DFT (LDA) predicts that GaAl6As5Sb2 (R3m) (remark: doubtful: it includes the strain energy of another functional's geometry) has a formation energy of -0.3 eV per atom. PET-OMat-S (machine-learned potential) gives Y2CN2O2 (P63/mmc, No. 194) an average volume per atom of 14 Å3/atom.